First-principles data

Crystal, Symmetry, Case, Method, Remark, Result
V2Se3, "C2/m, #12", -1.6% uniaxial strain along [010], vdW-DF-C09, "doubtful: the average over energy may be far from the value at the Fermi level itself, and can even change the other way", average DOS within approximately ±0.2 eV of the Fermi level 0.407 states/eV per atom
PdNi2, "P-3m1, #164", +1.5% biaxial strain in the (0001) plane, GGA-PBEsol, doubtful, average DOS within approximately ±0.2 eV of the Fermi level 1.682 states/eV per atom; energy relative to the unstrained structure 6.208 meV per atom
SrPtCuGa2, "P4/nmm, #129", +1.5% biaxial strain in the (001) plane, r²SCAN+D3(BJ)-ATM, doubtful, average DOS within approximately ±0.2 eV of the Fermi level 0.449 states/eV per atom
Nb3P2, P4/mbm, on the lattice of Nb3B2, r²SCAN, -, average DOS within approximately ±0.2 eV of the Fermi level 0.509 states/eV per atom
MnPdN2, "I-42d, #122", on the lattice of MnNiN2, optB86b-vdW, -, average DOS within approximately ±0.2 eV of the Fermi level 0.585 states/eV per atom
Cu3Ag3Sn2In2, "Pm, #6", -, LDA, -, average DOS within approximately ±0.2 eV of the Fermi level 0.325 states/eV per atom
HfZrAg, "I4mm, #107", -, r²SCAN, -, average DOS within approximately ±0.2 eV of the Fermi level 0.428 states/eV per atom; avg. Fermi velocity v_F 4.611 10⁵ m/s; polycrystalline shear modulus in the Voigt-Reuss-Hill approximation 49.61 GPa; E_VRH 130.1 GPa; elastic stiffness c11 181.7 GPa; elastic stiffness c12 66.32 GPa
Ti2VCr2N5, "R3m, #160", -, MS1, -, average DOS within approximately ±0.2 eV of the Fermi level 0.292 states/eV per atom; DOS spin polarization near E_F -15.58 %; largest on-site spin moment 2.569 μB
YPtAu4, "F-43m, #216", -, WC, -, average DOS within approximately ±0.2 eV of the Fermi level 0.540 states/eV per atom
CrFeH, "Pmma, #51", -, LAK, -, average DOS within approximately ±0.2 eV of the Fermi level 0.708 states/eV per atom
Sr4CaZn, "P4/mmm, #123", -2.4% biaxial strain in the (001) plane, PBEsol+D3(BJ), -, average DOS within approximately ±0.2 eV of the Fermi level 1.149 states/eV per atom
CoPt4Ni3, "I4/mmm, #139", at 3 GPa, optPBE-vdW, -, average DOS within approximately ±0.2 eV of the Fermi level 1.407 states/eV per atom; DOS spin polarization near E_F -54.10 %; largest on-site spin moment 1.836 μB
Co3CuNi4, "P2/m, #10", -, r²SCAN, -, average DOS within approximately ±0.2 eV of the Fermi level 0.862 states/eV per atom; DOS spin polarization near E_F -67.78 %; largest on-site spin moment 1.972 μB
Hf7AlN2, Fm-3m, on the lattice of Ti7AlN2, GGA-PBEsol, -, average DOS within approximately ±0.2 eV of the Fermi level 0.679 states/eV per atom; polycrystalline shear modulus in the Voigt-Reuss-Hill approximation 136.3 GPa; E_VRH 362.1 GPa; elastic stiffness c11 597.8 GPa; elastic stiffness c12 229.2 GPa; elastic stiffness c44 111.2 GPa
V2Ru3Ir3, R-3m, +5.4% shear strain between [0001] and [11-20], HSE12s, "doubtful: the k-mesh, or the interpolation on it, may be too coarse", average DOS within approximately ±0.2 eV of the Fermi level 0.636 states/eV per atom
Zr3Ir2Cu, Cmmm, -, optB88-vdW, -, average DOS within approximately ±0.2 eV of the Fermi level 0.672 states/eV per atom
Fe6CN2, "P-31m, #162", at 15 GPa, PBEsol+SOC, -, average DOS within approximately ±0.2 eV of the Fermi level 1.053 states/eV per atom; largest on-site spin moment 1.268 μB; largest single-atom μ_orb (magnitude) 0.012 μB
Ga3PBi2, "P4/mmm, #123", -, LDA, -, average DOS within approximately ±0.2 eV of the Fermi level 0.461 states/eV per atom
HgTcF6, "C2/m, #12", +3.38% shear strain between [001] and [010], r²SCAN+D3(BJ), "doubtful: the average over energy may be far from the value at the Fermi level itself, and can even change the other way", average DOS within approximately ±0.2 eV of the Fermi level 1.413 states/eV per atom
DyAuPd4, F-43m, -, PBEsol+U, -, average DOS within approximately ±0.2 eV of the Fermi level 1.727 states/eV per atom; DOS spin polarization near E_F -57.31 %; largest on-site spin moment 4.597 μB
Sn3Si2, R-3m, -1% biaxial strain in the (0001) plane, vdW-DF-C09, -, average DOS within approximately ±0.2 eV of the Fermi level 0.066 states/eV per atom; energy relative to the unstrained structure 2.180 meV per atom; direction-averaged in-plane stress σ_ip (positive for tension) -1.182 GPa
Pd3Ag2, P4/mmm, "+2% biaxial strain in the (001) plane, other dimensions held", AM05, -, average DOS within approximately ±0.2 eV of the Fermi level 0.906 states/eV per atom
Mn2CdGa, P4/mmm, -, GGA-PBEsol, -, average DOS within approximately ±0.2 eV of the Fermi level 0.613 states/eV per atom; avg. Fermi velocity v_F 3.670 10⁵ m/s; DOS spin polarization near E_F -39.64 %; largest on-site spin moment 2.841 μB; magnetocrystalline anisotropy energy (positive for an easy axis) 0.237 meV per atom; MAE per unit volume (positive for easy-axis anisotropy) 2.617 MJ/m³
Cd2Zn3Ga3, "R32, #155", +3% biaxial strain in the (0001) plane, rMS-RPBEl, doubtful, average DOS within approximately ±0.2 eV of the Fermi level 0.357 states/eV per atom